DFT results

Q: What does r2SCAN+rVV10 give for CoTaTe2 in P21/c?
A: The magnetic moment per atom is 0.0 Bohr magnetons per atom.

Q: What does DFT-r2SCAN give for Zr9Al8C6 in P-3?
A: The magnetic moment per atom is 0.0 Bohr magnetons per atom.

Task: estimate the r2SCAN+U result for Mn15Si17O48 in P1 (remark: the magnetic order is undecided).
Answer: magnetic moment per atom 0.1 Bohr magnetons per atom

Task: estimate the DFT-r2SCAN result for Li47TcO23N in Pm.
Answer: magnetic moment per atom 0.0 Bohr magnetons per atom

Q: What does DFT-r2SCAN give for Mn6In2O9 in P-31m?
A: The magnetic moment per atom is 0.0 Bohr magnetons per atom.

Q: What does r2SCAN+U give for CuTa12Mo11O48 in Cmmm?
A: The magnetic moment per atom is 0.0 Bohr magnetons per atom.

Q: What does HSEsol give for Ba12Zn11PdZr2S28 in P1?
A: The magnetic moment per atom is 0.0 Bohr magnetons per atom.

Q: What does r2SCAN+U give for Ca8AlV3O16 in P-1 (remark: the magnetic order is undecided)?
A: The magnetic moment per atom is 0.1 Bohr magnetons per atom.

Task: estimate the DFT-r2SCAN result for VPt8 in I4/mmm (remark: the magnetic order is undecided).
Answer: magnetic moment per atom 0.0 Bohr magnetons per atom

Q: What does r2SCAN+rVV10 give for ordered In0.5Al0.5P in P-4m2?
A: The magnetic moment per atom is 0.0 Bohr magnetons per atom.

Q: What does r2SCAN+rVV10 give for MgZn2Te3 in I-4m2?
A: The magnetic moment per atom is 0.0 Bohr magnetons per atom.

Q: What does DFT-r2SCAN give for SrLa3Cr4O12 in Cm?
A: The magnetic moment per atom is 0.0 Bohr magnetons per atom.

Task: estimate the r2SCAN+rVV10 result for AuPO3 in C2/c.
Answer: magnetic moment per atom 0.0 Bohr magnetons per atom

Task: estimate the DFT-r2SCAN result for LuMo(PO4)3 in P21/c.
Answer: magnetic moment per atom 0.0 Bohr magnetons per atom

Q: What does r2SCAN+rVV10 give for LuScSb2 in P4/mmm?
A: The magnetic moment per atom is 0.0 Bohr magnetons per atom.

Q: What does r2SCAN+rVV10 give for RbTi4TaO2N4 in P63/mmc?
A: The magnetic moment per atom is 0.0 Bohr magnetons per atom.

Task: estimate the r2SCAN+rVV10 result for ScHfAsP in P63/mmc.
Answer: magnetic moment per atom 0.0 Bohr magnetons per atom

Q: What does DFT-r2SCAN give for LuTi5Pt5AuGe6 in Cm?
A: The magnetic moment per atom is 0.0 Bohr magnetons per atom.

Q: What does DFT-r2SCAN give for Dy3GaO6 in Cmc21 (remark: 4f moments left out)?
A: The magnetic moment per atom is 0.0 Bohr magnetons per atom.

Q: What does DFT-r2SCAN give for Li3Y7Ge2S8 in R3m?
A: The magnetic moment per atom is 0.0 Bohr magnetons per atom.

Task: estimate the DFT-r2SCAN result for Ca5Mg4Si4 in I4/m.
Answer: magnetic moment per atom 0.0 Bohr magnetons per atom

Task: estimate the DFT-r2SCAN result for CaHgSn2P2 in P-3m1.
Answer: magnetic moment per atom 0.0 Bohr magnetons per atom

Q: What does DFT-HSE06 give for CsLaMgTe3 in Cmcm?
A: The magnetic moment per atom is 0.0 Bohr magnetons per atom.

Task: estimate the r2SCAN+D4 result for Ti2Nb4N3Cl5F in Pc.
Answer: magnetic moment per atom 0.0 Bohr magnetons per atom

Task: estimate the DFT-r2SCAN result for Ba12HfO8(O2)6 in I4/mmm.
Answer: magnetic moment per atom 0.0 Bohr magnetons per atom

Task: estimate the r2SCAN+rVV10 result for KLaTeSe in R3m.
Answer: magnetic moment per atom 0.0 Bohr magnetons per atom

Q: What does DFT-r2SCAN give for orthorhombic CaTiO3 in Pnma?
A: The magnetic moment per atom is 0.0 Bohr magnetons per atom.

Q: What does DFT-r2SCAN give for Zr3Os3GeP2 in P-62m?
A: The magnetic moment per atom is 0.0 Bohr magnetons per atom.

Task: estimate the r2SCAN+rVV10 result for Au2SiS3 in P-1.
Answer: magnetic moment per atom 0.0 Bohr magnetons per atom

Task: estimate the r2SCAN+rVV10 result for RhPt2SnBi2 in P-3m1.
Answer: magnetic moment per atom 0.0 Bohr magnetons per atom

Task: estimate the DFT-r2SCAN result for GaF3 in Cmcm.
Answer: magnetic moment per atom 0.0 Bohr magnetons per atom

Task: estimate the DFT-r2SCAN result for Ti2Au3C in P63/mmc.
Answer: magnetic moment per atom 0.0 Bohr magnetons per atom